compound & space group & system & functional & remark & result \\
\hline
10-cation-layer free-standing (11-20) slab of hexagonal wurtzite AlN (P63mc) & - & each surface carrying 4 added H2O per 27 Å² & LDA on r²SCAN+rVV10 geometries & not checked against measurements; some molecules are loosely bound and turn easily; sensitive to the arrangement of H & magnitude of the vacuum-level offset between the two faces 0.00 eV \\
single Ag atom on freestanding pristine monolayer GaS & - & - & r²SCAN+rVV10 & this method missed its lab check & adsorption energy at the most stable site, relative to the isolated atom (positive = bound) 0.53 eV; E_TS − E_free atom for penetration through the sheet 0.63 eV; energy at the most stable site relative to bulk Ag 2.63 eV; energy of the penetration transition state referenced to bulk Ag 3.79 eV \\
gaseous VI & - & name: vanadium monoiodide & PBE0-D3(BJ)//ωB97X-D3(BJ) & not checked against measurements; not a one-electron transition, so may not be a spectrum's first strong band & ionisation energy (vertical) 7.36 eV \\
beta-trisilicon tetranitride & P6_3/m & boron-oxygen pair (B_Si–O_N), charge -1, spin 1/2, on the N site with 3 Si at a mean 1.74 Å, about C1 symmetry, nucleus: B with 3 N at 1.52 to 1.55 Å and 1 Si at 2.27 Å, part of the defect and with the most spin & DD-PBE0 on HSE06 geometries & this charge is never the stable one & isotropic component of the boron-11 hyperfine interaction 78.6 MHz; ¹¹B anisotropic hyperfine constant b (A∥ = a + 2b) 37.2 MHz; ¹¹B nuclear quadrupole coupling eQV_zz/h 0.25 MHz; integrated spin magnetization in the atom's Voronoi volume 0.496 electrons \\
amorphous Al2SiO5 & - & reaction Al-O + H2O → Al-OH + H-O of one molecule with one Al-O bond, at one 1.92 Å bond picked for a low transition state, with the attacked Al bonded to 5 O, and the leaving O to 3 Al at angles of 124° and 127° to the bond & PBE0-D3(BJ) on r²SCAN+rVV10 geometries & a learned potential made the glass & computed E_LUMO − E_HOMO at Γ for the starting cell without the molecule 6.62 eV; computed E_g (supercell, Γ, pre-reaction complex) 6.62 eV; computed E_g(Γ) of the product cell 6.78 eV \\
m-ZrO2(-111) surface hydroxylated with 4.5 bridge-bonded OH per nm² & - & reaction O-H* + (O)2Zr(C5H5)(NMe2)* → (O)3Zr(C5H5)* + HNMe2 (later ligand exchange; following O-H* + ZrCp(NMe2)3 → O-Zr(C5H5)(NMe2)2* + HNMe2 and then O-H* + O-Zr(C5H5)(NMe2)2* → (O)2Zr(C5H5)(NMe2)* + HNMe2; the grafted Zr is bonded to three O of the surface), 1.33 nm² supercell & r²SCAN+rVV10 & - & zero-point energy difference between transition state and initial state -0.11 eV; ΔZPE of reaction (to separated products) -0.02 eV \\
gas-phase dissociative electron attachment e⁻ + MoOCl(OiPr) → MoO(OiPr) + Cl⁻ & - & - & r²SCAN-D4//ωB97X-D3(BJ) & not checked against measurements & thermochemical threshold at 0 K 0.82 eV \\
BaPd2P2 & P4/mmm & r2SCAN-relaxed structure & PBEsol + Boltzmann transport with a constant relaxation time & the same calculation in r2SCAN missed its lab check on Hall coefficients for a constant mean free path; so anisotropic that a polycrystal's value can lie far from the mean & ordinary Hall effect (OHE) coefficient in a weak a-axis magnetic field at 295 K (negative for electrons) 3.64 ×10⁻¹⁰ m³/C; low-field ordinary Hall coefficient R_H at 295 K for B ∥ c -1.88 ×10⁻¹⁰ m³/C; orientationally averaged weak-field ordinary Hall coefficient at 295 K 1.80 ×10⁻¹⁰ m³/C \\
B2 ruthenium monoaluminide & - & - & LAK & not checked against measurements & S_F, summed over both spins 54.8 Å⁻²; mean Fermi velocity v_F 7.36 ×10⁵ m/s; g(E_F), electronic density of states per atom at the Fermi level 0.772 states/(eV atom) \\
NbOI2-type NbOBr2 monolayer & - & under +1% biaxial strain, homogeneous polarization switching with fixed lattice constants & HSE06 on r²SCAN+rVV10 geometries & not checked against measurements; not at this method's own saddle & switching barrier 70.14 meV per 8-atom cell \\
surface reaction CHCCHCCHCHO_ads → CHCCHCCHCO_ads + H_ads on single-crystal Ru(0001) & - & - & harmonic transition-state theory on r²SCAN+rVV10//rev-vdW-DF2 & the same calculation in rev-vdW-DF2 missed its lab check on barriers & log10 of the forward rate constant in s⁻¹ at 200 °C 13.0; log10 of the forward rate constant in s⁻¹ at 300 °C 13.1; log10 of the forward rate constant in s⁻¹ at 400 °C 13.1; log10 of the backward rate constant in site⁻¹ s⁻¹ at 300 °C and unit coverages 8.3; reactive sticking coefficient at 300 °C (log10) 0.0 \\
amorphous In-Ga-Zn oxide (In:Ga:Zn = 1:2:1) & - & O atom (bonded to 1 In, 1 Ga and 1 Zn at 1.81 to 2.08 Å), defect-free, quenched sample 1 & LAK on r²SCAN geometries & such values missed their lab check; a learned potential made the glass & ¹⁷O quadrupole coupling constant (C_Q) 4.57 MHz \\
the reaction TiNI2* → TiNI* + I* on N/Ti-terminated TiN(100) & - & - & r²SCAN+rVV10//rev-vdW-DF2 & this method puts whole depositions too far uphill & surface reaction energy ΔE, each adsorbate in its own cell 0.86 eV \\
amorphous multicomponent oxide with In, Ga and Zn cations in a mole ratio of 1:3:2 & - & Zn atom (bonded to 4 O; 3.38 Å from the defect) at an O vacancy holding one H (charge +1; as H on metal; the missing O was bonded to 1 In, 1 Ga and 1 Zn; nearest metals Zn at 1.7 Å, Ga at 2.0 Å, In at 2.6 Å, Ga at 3.1 Å and Ga at 3.2 Å) & r2SCAN meta-GGA & not checked against measurements; a learned potential made the glass; without the cell's charged background, about 0.2 eV higher per unit of positive charge; with the core hole its sign may differ & Zn 1s XPS binding energy shift (initial-state approximation) referenced to the mean of all Zn sites in the defect-free film -0.06 eV; defect-induced initial-state shift in the Zn 1s binding energy of the same atom 0.04 eV \\
gas-phase dissociation AuCl(CNMe) → AuCl + CNMe & - & CNMe: methyl isocyanide & PBE0-D3(BJ)//ωB97X-D3(BJ) & not checked against measurements & dissociation energy at 0 K 2.94 eV \\
rutile-phase TiO2 & - & (001)-oriented film strained by 25% of its lattice mismatch with WO2, I-4 phase & DFT-LDA & not checked against measurements; its symmetry isn't settled & energy cost of straining the stress-free cell 21.0 meV per formula unit; mean in-plane stress σ_∥ (tension positive) 6.1 GPa; misfit strain u_m (biaxial, u_m > 0 for tension) 1.69 % \\
aqueous conversion of [In(C2H3O2)2(H2O)4]⁺ (octahedral, singlet, ligand bound by 2 carboxyl O) to [In(C2H3O2)2(H2O)3]⁺ (pentagonal bipyramidal, singlet, ligand bound by 4 carboxyl O) & - & balanced by liquid water; ligand, in any protonation state: acetate & ωB97M-V/SMD//B3LYP-D4 with 12 explicit outer waters and a learned potential's vibrations & not checked against measurements; unsure by about 10 kJ/mol & ΔG° at 25 °C 3.0 kJ mol⁻¹ \\
isolated neutral Al–Se atom pair & - & ΔE = E_pair − ΣE_atom, lowest electronic state identified & scalar-relativistic PBE0 & not checked against measurements; the basis may hold a barely bound electron too tightly & pair potential V(r) at r = 0.6 Å 520.0 eV \\
single Ru adatom on the Mo_0.75Pb_0.25 top layer of Mo(110) & - & - & transition-state theory on r²SCAN+rVV10 & not checked against measurements; the adatom is metastable, as it's lower once it enters or rearranges the surface; the added element's arrangement is assumed; the prefactor is assumed, and may be tenfold off & exchange frequency per pathway with a surface atom at 25 °C 630 s⁻¹; exchange frequency per pathway with a surface atom at 100 °C 46000 s⁻¹; exchange frequency per pathway with a surface atom at 250 °C 6.2e+06 s⁻¹; exchange frequency per pathway with a surface atom at 400 °C 9.3e+07 s⁻¹ \\
reaction W(NO)(g) + e⁻ → W(g) + NO⁺(g) + 2e⁻ & - & - & r²SCAN-D4//ωB97X-D3(BJ) & not checked against measurements; a ground state's spin is unsure & thermochemical threshold at 0 K 12.94 eV \\
mono-Cl-terminated Si(100)-(2×1) (one Cl bonded to each dimer atom) & - & etch step (*Ge)2SiCl2 + Cl2(g) → (*Ge)SiCl3 + *GeCl (Cl2 breaking the Si-Ge back bond; once the site has reacted with 1 Cl2; Ge in place of three of the site's Si neighbours), 1.18 nm² supercell & transition-state theory on ωB97M-V//r²SCAN+rVV10 & r2SCAN+rVV10 missed its lab check on barriers; a lower path may exist; includes the strain of a crowded layer & log10 of the pseudo-first-order rate constant in s⁻¹ per free site, from the gas at 1 Torr and 25 °C -6.8; log10 of the pseudo-first-order rate constant in s⁻¹ per free site, from the gas at 1 Torr and 250 °C -2.9; log10 of the pseudo-first-order rate constant in s⁻¹ per free site, from the gas at 1 Torr and 600 °C -0.7; base-10 logarithm of the forward rate constant in s⁻¹ at 25 °C, with the adsorbed state as the initial state -0.4; base-10 logarithm of the forward rate constant in s⁻¹ at 250 °C, with the adsorbed state as the initial state 4.8 \\
the reaction Ti(CH3CH(CH3)O)3(CH3C(CH3)O)* → Ti(CH3CH(CH3)O)3* + CH3C(CH3)O* on Al-terminated Al3Ti(110) & - & - & rev-vdW-DF2 & - & TS Ti···O distance (bond cleavage) 3.83 Å; abs(ν_imag) at the TS, rigid slab 51 1/cm; Bader charge on the adsorbate in the transition state (net) -2.69 e; E_ZPE(TS) − E_ZPE(IS) -0.03 eV \\
hydroxyl-covered (0001) face of alpha-Al2O3 bearing 15.3 bridged OH groups per square nanometre & - & surface O atom (bonded to H and 2 Al, and to Ge of the adsorbate; donating 2 H bonds to O; 0.1 Å above the adsorbate-free surface's top heavy atom) beside intact adsorbed GeH2, at a coverage of 0.73/nm² & r²SCAN+rVV10 & - & length of the O–H bond 0.99 Å; minimum O–Al bond length 1.89 Å; longest O–Al bond 2.07 Å; d(O–Ge_ads) 2.06 Å; shortest donated H···O hydrogen-bond length 2.01 Å \\
wurtzite GaN & P63mc & N on Ga's site, charge +1, spin 1/2, about C3v symmetry, nucleus: N with 1 N at 1.45 Å and 3 Ga at 2.04 to 2.14 Å, 1.45 Å from the atom with the most spin, mean of 3 alike & HSE06 hybrid DFT & - & principal component of A(¹⁴N) with the smallest absolute value -1.18 MHz; intermediate-magnitude principal value of the ¹⁴N hyperfine tensor -1.86 MHz; largest-magnitude principal value of the ¹⁴N hyperfine tensor 8.34 MHz; core spin-polarisation contribution to the ¹⁴N Fermi contact term -2.04 MHz \\